First-principles data

Calculations on bcc Fe with LDA yield an incompressibility of 259 GPa. Experimentally, Fe (Im-3m) has a bulk modulus of 173 GPa (single crystal, from single-crystal elastic constants).
Calculations on ordered Ta$_{0.2}$Nb$_{0.8}$N (C2/m) with PET-OMat-S (machine-learned potential) yield an incompressibility of 277 GPa.
With MACE-MPA-0 (machine-learned potential), we obtain for CaFe$_{2}$Se$_{4}$ (I4$_{1}$/amd) (remark: doubtful: it relaxed to a cell whose proportions differ from the given one's by over 8%) an incompressibility of 54 GPa.
Calculations on Cu$_{3}$TaSe$_{4}$ (P$\bar{4}$3m) with PBEsol yield an incompressibility of 39 GPa.
Calculations on Na2HCl (R-3m) with PBE yield an incompressibility of 22 GPa.
Calculations on RuPtCu2Al8 (C222) with MACE-MPA-0 (machine-learned potential) yield an incompressibility of 139 GPa.
With PBE+D3, we obtain for AlBNSb (P$\bar{6}$m2) an incompressibility of 64 GPa.
Calculations on PbCdI4 (P3m1) with PBE+D3(BJ) yield an incompressibility of 15 GPa.